- aqueous [Ni(C3H2O4)2(H2O)2]²⁻, octahedral, triplet, ligand bound by 4 carboxyl O; ligand, in any protonation state: malonate: B3LYP-D4/C-PCM with no outer waters shortest Ni–O bond distance to the ligand's carboxyl O 2.040 angstrom, longest Ni–O coordination bond length to a carboxyl donor atom 2.045 angstrom, shortest nickel–water bond length 2.160 angstrom, Ni–H2O bond length (max) 2.166 angstrom